Computed values

crystal  symmetry  theory  result  measured
NiI3  C2/m  r2SCAN+U+rVV10  saturation magnetisation μ_0M_s 0.16 T; electron spin polarisation at εF 12 %  -
SrCu  P63/mmc  r2SCAN+rVV10  imaginary part of the dielectric constant due to interband transitions at 0.5 eV 61; imaginary part of the dielectric constant due to interband transitions at 0.75 eV 34; imaginary part of the dielectric constant due to interband transitions at 1 eV 20; imaginary part of the dielectric constant due to interband transitions at 1.25 eV 15; imaginary part of the dielectric constant due to interband transitions at 1.5 eV 16; imaginary part of the dielectric constant due to interband transitions at 2 eV 6.2  -
KOs(PO4)2  R-3  r2SCAN  spin-orbit-corrected cohesive energy E_coh 5.18 eV/atom  -
intermetallic CaIrSn₃  I4mm  r2SCAN  density of electronic states at εF 0.34 per eV per atom  -
Ti₂AlSb₃ (titanium aluminum antimonide)  P-4m2  r2SCAN  formation energy per atom -0.41 eV/atom  -
Ba5Sn2  C2/c  r2SCAN  electron occupation of the 5p subshell per barium atom 6.0; mean energy of the filled barium 5p states measured from the Fermi level -14.71 eV; electron occupation of the 5s subshell per tin atom 1.8; mean energy of the filled tin 5s states measured from the Fermi level -6.79 eV; electron occupation of the 5p subshell per tin atom 4.4; mean energy of the filled tin 5p states measured from the Fermi level -1.41 eV  -
intermetallic FeNi  I4₁/amd  r2SCAN  saturation magnetisation μ_0M_s 1.90 T; electron spin polarisation at εF -69 %  FeNi (Fm-3m): saturation magnetisation 1.6 T (300 K, saturation flux density, quasi-static)
RuTl₂Br₂F₄  P-1  r2SCAN  average volume per atom 23.9 Å^3/atom  -
intermetallic LuNi₂Al₃  P6/mmm  r2SCAN  dNN(Ni–Al) 2.46 angstrom; dNN(Lu–Ni) 2.77 angstrom  -
PtRhTe₃ (platinum rhodium telluride)  R-3m  r2SCAN+rVV10  imaginary part of the dielectric constant due to interband transitions at 0.5 eV 66; imaginary part of the dielectric constant due to interband transitions at 0.75 eV 38; imaginary part of the dielectric constant due to interband transitions at 1 eV 22; imaginary part of the dielectric constant due to interband transitions at 1.25 eV 19; imaginary part of the dielectric constant due to interband transitions at 1.5 eV 20; imaginary part of the dielectric constant due to interband transitions at 2 eV 19  -
Sr₂NiMoO₆ (strontium nickel molybdate)  P2₁/c  r2SCAN+U  dE_g/dP -14.5 meV/GPa; calculated volumetric deformation potential of the energy gap 2.21 eV; calculated derivative of the smallest direct gap with respect to ln V 2.21 eV; d ln M/d ln V -0.01; modulus of hydrostatic compression 153 GPa  -
Hf₂NbB₆ (hafnium niobium boride)  P6/mmm  r2SCAN  N(EF) with SOC 0.21 per eV per atom; spin-orbit-corrected cohesive energy E_coh 7.13 eV/atom  -